URuAl (P-62m): calculated and measured properties

### Band gap
| source | value | notes |
|---|---|---|
| measured | 0 eV | ZrNiAl type, a metal, no gap |
| DFT-r2SCAN | 0.00 eV | calculated |
| DFT-PBE | 0.00 eV | calculated |

### Lattice constant a
| source | value | notes |
|---|---|---|
| measured | 6.895 Å | - |
| measured | 6.92 Å | - |
| DFT-PBEsol | 6.638 Å | calculated |

### Lattice constant c
| source | value | notes |
|---|---|---|
| measured | 4.02 Å | - |
| DFT-PBEsol | 4.148 Å | calculated |